| Compound | System | Theory | Remark | Mean ionization potential (IP) of the top and bottom surfaces [eV] | E_ea averaged over the two sides [eV] | Theoretical E_gap (counting any surface states) [eV] |
|---|---|---|---|---|---|---|
| a free-standing (001) film of 2 cation layers cut from tetragonal (P42/nmc) HfO2 | indexed on a 3.6 × 3.6 × 5.2 Å cell, bare, held to its symmetry | one-shot HSE06 on r2SCAN+rVV10 orbitals and geometries | not checked against measurements; keeps its phase only while its symmetry is held; the k-mesh can miss a band edge | 8.48 | 2.72 | 5.76 |